DFT results

ordered Hg0.125Zn0.875Se0.125Te0.875 (Pm), +1% [001] uniaxial strain / DFT (PBE) / direction-averaged hole mass mh (harmonic mean) 0.171 m₀ / elastic strain energy 0.625 meV per atom / stress along the uniaxial loading direction (positive for tension) 0.748 GPa
AgCuBr2 (P3m1), biaxially strained by +1.5% in the (0001) plane, cell otherwise fixed / optB88-vdW / direction-averaged hole mass mh (harmonic mean) 0.713 m₀
ReAg2Cl6 (R-3) / rSCAN (remark: not the ground state) / direction-averaged hole mass mh (harmonic mean) 1.625 m₀ / maximum local spin moment 2.409 Bohr magnetons
tin monoxide (SnO) (Pmn21), (010)-plane biaxial strain: -2% / DFT-LDA / direction-averaged hole mass mh (harmonic mean) 0.801 m₀ / elastic strain energy 4.128 meV per atom / mean biaxial stress (tension positive) -1.942 GPa
Sn3S4Se2 (Cm) / DFT-LDA / direction-averaged hole mass mh (harmonic mean) 1.083 m₀
K2AgAlCl6 (Fm-3m), (001)-plane biaxial strain: +1.6% / DFT (PBEsol) / direction-averaged hole mass mh (harmonic mean) 0.995 m₀
ordered Cd0.4Zn0.6S0.6Se0.4 (R3m) / r2SCAN meta-GGA / direction-averaged hole mass mh (harmonic mean) 0.423 m₀
AsFeO3 (R3m) / DFT (PBE) / direction-averaged hole mass mh (harmonic mean) 1.560 m₀ / maximum local spin moment 3.765 Bohr magnetons
ordered Sn0.25Ge0.25Si0.5O2 (Imm2), (010)-plane biaxial strain: +2% / r2SCAN meta-GGA / direction-averaged hole mass mh (harmonic mean) 1.362 m₀
CsO3Br (R3m) / r2SCAN meta-GGA / direction-averaged hole mass mh (harmonic mean) 2.158 m₀
GaAlAs2 (P3m1), -1.5% biaxial strain in the (0001) plane / DFT (PBEsol) / direction-averaged hole mass mh (harmonic mean) 0.171 m₀ / elastic strain energy 5.488 meV per atom / mean biaxial stress (tension positive) -2.574 GPa
K2PtC2 (P-3m1), +5.4% shear deformation between [11-20] and [1-100] / DFT (PBE) (remark: doubtful) / direction-averaged hole mass mh (harmonic mean) 0.489 m₀
alpha-sodium disulfide / DFT (PBE) / direction-averaged hole mass mh (harmonic mean) 1.072 m₀
hexagonal lanthanum oxide (P-3m1), (0001)-plane biaxial strain: -3% / DFT (PBEsol) / direction-averaged hole mass mh (harmonic mean) 1.248 m₀ / elastic strain energy 23.38 meV per atom / mean biaxial stress (tension positive) -7.954 GPa
titanium dioxide (TiO2) (P42/nmc), at a pressure of 8 GPa / DFT-LDA (remark: doubtful) / direction-averaged hole mass mh (harmonic mean) 1.049 m₀ [experiment: TiO2 (anatase, I41/amd) at ambient pressure: hole mass 0.8 m_e]
InGaAlAs3 (Fdd2) / DFT (PBEsol) / direction-averaged hole mass mh (harmonic mean) 0.095 m₀ / energy relative to the Cm ordering 3.121 meV per atom
KCuH2O2 (C2) / PBE+U+D3(BJ) (remark: doubtful) / direction-averaged hole mass mh (harmonic mean) 4.359 m₀
BiSbSe3 (C2) / r2SCAN meta-GGA / direction-averaged hole mass mh (harmonic mean) 0.627 m₀
tantalum(V) nitride (Ta3N5) (Imm2), (001)-plane biaxial strain: -3% / DFT (PBEsol) / direction-averaged hole mass mh (harmonic mean) 0.424 m₀ / elastic strain energy 37.29 meV per atom / mean biaxial stress (tension positive) -18.32 GPa
karrooite (MgTi2O5) (Cmcm), -1% biaxial strain in the (100) plane / r2SCAN meta-GGA (remark: doubtful) / direction-averaged hole mass mh (harmonic mean) 1.041 m₀
PbZnSSe (P3m1) / DFT (PBE) / direction-averaged hole mass mh (harmonic mean) 0.815 m₀
ordered Cd0.4Zn0.6Se0.8Te0.2 (Imm2), (001)-plane biaxial strain: +3% / DFT (PBE) / direction-averaged hole mass mh (harmonic mean) 0.176 m₀ / elastic strain energy 7.725 meV per atom / mean biaxial stress (tension positive) 1.558 GPa
lead telluride (PbTe) (P63/mmc) / GLLB-SC / direction-averaged hole mass mh (harmonic mean) 0.254 m₀ [experiment: PbTe (halite, Fm-3m): hole mass 0.14 m_e (density-of-states)]
ordered Ba0.5Ca0.5TiO3 (Amm2), (001)-plane biaxial strain: -1% / DFT-LDA / direction-averaged hole mass mh (harmonic mean) 1.285 m₀